formula; space group; case; theory; remark; result
C15H7Cl2N4O2; P2_1/c, no. 14; external pressure of 0.5 GPa; LDA; -; directionally averaged hole effective mass (harmonic mean) 1.104 mₑ
C3H12AlN; R3m, no. 160; -; HSE06+D3; doubtful; directionally averaged hole effective mass (harmonic mean) 3.604 mₑ
Rb5AgAs2; R-3m, no. 166; -; PBEsol+D3(BJ); -; directionally averaged hole effective mass (harmonic mean) 0.978 mₑ
IrSbP; P2_1/c, no. 14; under biaxial strain of +0.8% in the (001) plane; PBEsol; -; "directionally averaged hole effective mass (harmonic mean) 0.430 mₑ; total energy per atom referenced to zero strain 2.702 meV/atom; average in-plane stress (tensile positive) 2.947 GPa"
As2SSe2; C2/m; at 0.5 GPa; LDA+SOC; -; directionally averaged hole effective mass (harmonic mean) 0.416 mₑ
ordered In0.2Ga0.4Al0.4P; C222_1, no. 20; -; TM; -; directionally averaged hole effective mass (harmonic mean) 0.320 mₑ
ordered Sc0.6In0.2Ga0.2N; Imm2, no. 44; under biaxial strain of -3% in the (001) plane; r²SCAN; -; "directionally averaged hole effective mass (harmonic mean) 0.469 mₑ; total energy per atom referenced to zero strain 31.44 meV/atom; average in-plane stress (tensile positive) -15.06 GPa"
PbTiAs2O8; C2/m, no. 12; -; r²SCAN; -; directionally averaged hole effective mass (harmonic mean) 1.081 mₑ
CuAlW2O8; P-3m1; -; PBEsol; doubtful; directionally averaged hole effective mass (harmonic mean) 8.594 mₑ
KYO2; P6_3/mmc, no. 194; -; mBJ; doubtful; directionally averaged hole effective mass (harmonic mean) 5.834 mₑ
AgScSe2; P3m1; on the lattice of AgAlSe2; PBEsol; -; directionally averaged hole effective mass (harmonic mean) 0.268 mₑ
CdHgZnS3; P3m1, no. 156; -; PBEsol; -; "directionally averaged hole effective mass (harmonic mean) 0.185 mₑ; G_Hill 19.91 GPa; Hill-averaged Young's modulus 54.15 GPa; elastic tensor component C11 92.28 GPa; elastic tensor component C12 47.47 GPa"